Simulation summary

When tetragonal Al2SiTe (No. 122) (shear strain of +0.75% between the [001] and [100] directions) is calculated with PBE0, the calculated electronic band gap is 2.23 eV.